HSE06 on r2SCAN geometries gives a Zn atom (bonded to 4 O; to 5 O without the defect; 2.30 Å from the defect) at interstitial H (charge +1; as a hydroxyl; nearest metals Zn at 2.3 Å, Zn at 2.4 Å, Zn at 2.5 Å, In at 2.5 Å and In at 2.7 Å) in InGaZnO$_{4}$ in the amorphous phase (remark: such values missed their lab check; a learned potential made the glass) a nuclear quadrupole coupling constant C_Q of ⁶⁷Zn of -21.9 MHz.